Computed values

Compound; Symmetry; Case; Theory; Remark; Result
KO4Cl; -; (001) film, about 7 Å thick; HSE06@PBE; -; theoretical smallest valence-to-conduction band gap at the same k-point 7.421 eV
rhombohedral GeSb2Se2Te2; R3m; nanosheet, 1-layer; DFT (PBE); doubtful; CBM depth below vacuum 5.03 eV
rhombohedral Sn2AuCoHf2(11-20) surface; R3m; 6.6 Å thick; DFT (PBEsol); -; surface energy σ 1.88 J m⁻²
cubic Ga4As3P; P-43m; point defect V_As⁰, 32-site supercell, all Δμ = 0 relative to the elemental phases; rSCAN; doubtful: it includes the strain energy of another functional's geometry; formation energy E_f 3.80 eV
rhombohedral GaAlIn2S6; R3; point defect Sn_In (site 1 of 2), site fraction 1/6; DFT (PBEsol); doubtful; "net spin magnetic moment per cell 0.250 μ_B; largest single-site spin moment (m_max) 0.047 μ_B"
hexagonal Na3As; P6_3/mmc; point defect Na_As⁰, 24-site supercell, μ_Na at the Na-rich limit; optB88-vdW; doubtful: it includes the strain energy of another functional's geometry; formation energy E_f 1.92 eV
orthorhombic In2Sc3N5; Immm; point defect Sn_Sc (site 1 of 2), site fraction 1/9; DFT-LDA; -; ΔE_sub 5.55 eV
MoGeSi; I4mm; (110) surface, 7.0 Å film; PET-OMat-S (machine-learned potential); -; surface energy σ 1.70 J m⁻²
ThCr2Si2-type Co2SrP2(101) surface; -; 3.5 Å thick; DFT (PBE); doubtful: it includes the strain energy of another functional's geometry; surface energy σ 1.16 J m⁻²
tetragonal BiSr2(100) surface; I4/mmm; 7.5 Å thick; PBE+D3; -; work function φ 2.62 eV
orthorhombic Sn3CGe2; F222; -; PBEsol+D3; -; theoretical bandgap 0.00 eV
rhombohedral Bi4Sb3As; R3m; -; RPBE+D3; doubtful: it includes the strain energy of another functional's geometry; ΔH_mix relative to BiSb (R3m) and BiAs (R3m) 14.01 meV/atom